Within DLPNO-CCSD(T)/CBS//B3LYP-D4 plus ωB97M-V/SMD solvation, the splitting of the silicon model compound SiH₂(SiH₃)-SiH₃ at the Si-Si bond by the F⁻ anion in water (associative alternative to the lowest reaction path identified, at 1 M etchant with 4 more explicit waters) (remark: this method missed its lab check) is found to have a Gibbs energy barrier at 25 °C (largest rise from the reactants or any minimum reached first) of 125.6 kJ/mol. the aqueous-phase hydrolysis of the Si-O linkage by H₃O⁺ in the Si(OSiH₃)₂(OH)-OH cluster representing SiO₂ (plus 3 explicit H2O, etchant conc. 1 M, proceeding associatively) was studied in LC-ωPBE-D3(BJ)/SMD//B3LYP-D4 (remark: this method missed its lab check; probably too high, as the hydronium must stay beside the bond), where its Gibbs energy barrier at 25 °C (largest rise from the reactants or any minimum reached first) equals 72.5 kJ/mol and its log10 of the Eyring rate per bond in s⁻¹ (25 °C, 1 mol/L of etchant) equals 0.1. the aqueous cleavage of the Si-C bond of Si(OH)F2-CH2SiH3 (a cluster model of SiC or SiCO) by OH⁻ with N(CH3)4⁺ (explicit solvation by 3 extra waters, 1 molar etchant in preassociated form, associative channel) was studied in ωB97M-V/SMD//B3LYP-D4 (remark: this method missed its lab check), where its Gibbs energy barrier at 25 °C (largest rise from the reactants or any minimum reached first) equals 126.8 kJ/mol and its log10 of the Eyring rate per bond in s⁻¹ (25 °C, 1 mol/L of preassociated etchant) equals -9.4. Within LC-ωPBE-D3(BJ)/SMD//B3LYP-D4, the oxidation of the Ge–Si bond in GeH(SiH₃)₂-SiH₃ (a cluster model of SiGe) by aqueous H₂O₂ in the presence of F⁻ (3 additional explicit waters, 1 M preassociated etchant, alternative (not the lowest) path, multistep oxidation) (remark: this method missed its lab check; rough, as a constrained structure stands in for a saddle; ωB97M-V's barriers for Ge and SiGe are far above those from measured etch rates) is found to have a Gibbs energy barrier at 25 °C (largest rise from the reactants or any minimum reached first) of 133.3 kJ/mol.